First-principles data

We ran HSE06 on La2PdZnAs2O2 [P-4m2] (+1.6% uniaxial strain along [100]) and found that its density of states within about 0.2 eV of the Fermi level is 0.346 states/eV per atom, its energy relative to the unstrained cell is 1.614 meV/atom and its uniaxial stress, positive in tension is 1.768 GPa.

We ran PBEsol on Sc4AsSb3 [Cmmm] and found that its density of states within about 0.2 eV of the Fermi level is 0.185 states/eV per atom, its shear modulus (Hill average) is 41.58 GPa, its Young's modulus (Hill average) is 105.7 GPa, its Poisson's ratio (Hill average) is 0.271, its longitudinal speed of sound in a polycrystal is 4.886 km/s and its transverse speed of sound in a polycrystal is 2.740 km/s.

We ran PBEsol+SOC on Fe6 In1 Si1 [P4/mmm] and found that its density of states within about 0.2 eV of the Fermi level is 0.778 states/eV per atom, its largest spin moment on one atom is 2.586 μB and its largest orbital moment on one atom, in size is 0.061 μB.

When Cr1 N1 Nb1 [P4/nmm] (+2% uniaxial deformation along [001]) is calculated with r2SCAN+SOC, the density of states within about 0.2 eV of the Fermi level is 0.356 states/eV per atom, the energy relative to the unstrained cell is 5.901 meV/atom and the uniaxial stress, positive in tension is 8.160 GPa.

We ran r2SCAN+SOC on Al1 Hg3 La1 [I4mm] (+1% equibiaxial strain in (001)) and found that its density of states within about 0.2 eV of the Fermi level is 0.407 states/eV per atom, its energy relative to the unstrained cell is 1.420 meV/atom and its mean in-plane stress, positive in tension is 0.926 GPa.

When Mg1 Sn1 Zr2 [P4/mmm] is calculated with r2SCAN, the density of states within about 0.2 eV of the Fermi level is 0.750 states/eV per atom, the mean Fermi velocity is 4.308 10⁵ m/s, the shear modulus (Hill average) is 49.45 GPa, the Young's modulus (Hill average) is 125.6 GPa, the elastic constant C11 is 129.7 GPa and the elastic constant C12 is 72.08 GPa.

When Ni2 Sb1 Sn1 [P-6m2] (-1.2% equibiaxial strain in (0001)) is calculated with AM05, the density of states within about 0.2 eV of the Fermi level is 0.475 states/eV per atom, the mean Fermi velocity is 6.638 10⁵ m/s, the energy relative to the unstrained cell is 3.071 meV/atom and the mean in-plane stress, positive in tension is -2.575 GPa.

When Ag1 Al1 Zr2 [P4/mmm] is calculated with WC, the density of states within about 0.2 eV of the Fermi level is 0.816 states/eV per atom and the mean Fermi velocity is 3.764 10⁵ m/s.

When Au1 Ni1 Y1 Zn1 [R3m] (+2.25% biaxial strain parallel to (0001), zero out-of-plane strain) is calculated with r2SCAN, the density of states within about 0.2 eV of the Fermi level is 0.566 states/eV per atom, the mean Fermi velocity is 5.475 10⁵ m/s, the energy relative to the unstrained cell is 13.70 meV/atom and the mean in-plane stress, positive in tension is 4.962 GPa.

We ran PBEsol on C3 Hf1 Ti2 [Immm] and found that its density of states within about 0.2 eV of the Fermi level is 0.150 states/eV per atom, its shear modulus (Hill average) is 182.3 GPa, its Young's modulus (Hill average) is 442.3 GPa, its Drude plasma energy (mean over directions) is 3.434 eV, its resistivity times mean free path, ρλ (mean over directions) is 26.34 10⁻¹⁶ Ω m² and its Poisson's ratio (Hill average) is 0.213.

When CoNi2Pd [R-3m] is calculated with r2SCAN+rVV10, the density of states within about 0.2 eV of the Fermi level is 1.032 states/eV per atom, the mean Fermi velocity is 3.556 10⁵ m/s, the spin polarisation near the Fermi level is -69.65 % and the largest spin moment on one atom is 2.037 μB.

We ran optB86b-vdW on Hf2ZrCN2 [P3m1] (+3% uniaxial strain along [11-20]) and found that its density of states within about 0.2 eV of the Fermi level is 0.273 states/eV per atom, its energy relative to the unstrained cell is 13.09 meV/atom and its uniaxial stress, positive in tension is 11.70 GPa.